DFT results

| Formula | System | Method | Remark | Zn 1s XPS binding energy shift (initial-state approximation) referenced to the mean of all Zn sites in the defect-free film [eV] | Initial-state ΔBE(Zn 1s) vs. the same atom without the defect [eV] |
|---|---|---|---|---|---|
| amorphous oxide of Ga and Zn in the atomic ratio 1:5 | Zn atom (bonded to 4 O; 3.16 Å from the defect) at interstitial H (charge -1; as H on metal; nearest metals Zn at 1.6 Å, Zn at 1.6 Å, Zn at 2.8 Å, Zn at 2.9 Å and Zn at 3.2 Å) | r2SCAN meta-GGA | not checked against measurements; a learned potential made the glass; usually not the lowest form at this charge; includes a lasting rearrangement of the glass; without the cell's charged background, about 0.2 eV higher per unit of positive charge; with the core hole its sign may differ | -0.18 | 0.02 |
| amorphous In-Ga-Zn oxide (In:Ga:Zn = 1:3:6) | Zn atom (bonded to 4 O; 3.49 Å from the defect) at an O vacancy (charge +2; the missing O was bonded to 2 Ga and 1 Zn; nearest metals Ga at 2.0 Å, Zn at 2.5 Å, Zn at 3.1 Å, Ga at 3.2 Å and Zn at 3.4 Å) | r2SCAN meta-GGA | not checked against measurements; a learned potential made the glass; includes a lasting rearrangement of the glass; without the cell's charged background, about 0.2 eV higher per unit of positive charge; with the core hole its sign may differ | 0.10 | 0.08 |